Calculated properties

Within PET-MAD-S 1.6 (machine-learned potential), a N dopant on a C site in GeSi₄C in Cm, #8 (site fraction 1/6) is found to have a substitution energy E_sub of -0.4 eV. Within TPSS, a neutral S-on-Cu antisite (site 2 of 2) in Cu3PS4 in Pmn21 (32-atom cell) is found to have a total magnetization of the cell of 0.998 μB and a maximum local spin moment of 0.228 μB. A neutral Ir vacancy (site 2 of 2) in ZrTaIr2Si2 in Pmn21 (24-atom cell) was studied in r2SCAN+rVV10, where its DOS near E_F (about ±0.4 eV) equals 0.479 states/eV per atom. TaNbTc₂ in Fm-3m, #225 was studied in DFT-r2SCAN (remark: doubtful), where its DOS near E_F (about ±0.2 eV) equals 0.287 states/eV per atom. Within AM05+U, HfZrTi₂O₈ in C222, #21 (remark: doubtful: it includes the strain energy of another functional's geometry) is found to have a mixing energy relative to HfTiO₄ and ZrTiO₄ in the I-4m2 structure of 0.652 meV/atom. Within DFT (LDA), a Cl dopant on an O site in ilmenite-type LiAsO₃ in R-3, #148 (site fraction 1/24) (remark: doubtful: the cells may differ in a second way, such as a distortion that only some of them made, so their differences needn't come from the stated change) is found to have a computed largest spacing between adjacent energy levels near the Fermi level of 2.119 eV and a computed HOMO-LUMO energy gap ΔE_HL of 0.119 eV. Within PBE+U, the (001) Fe₂TeO₆ surface in P4₂/mnm, #136 (thickness t = 9.0 Å) (remark: not the ground state) is found to have a magnetization M of 1.1 Bohr magnetons per atom. Within DFT-PBEsol, the (100) SiO₂ surface in I4₁/amd, #141 (thickness t = 3.5 Å) is found to have a ⟨d_NN⟩ of 1.689 Å, a slab thickness between the outermost nuclei of 2.238 Å and a shortest nearest-neighbor distance of 1.669 Å.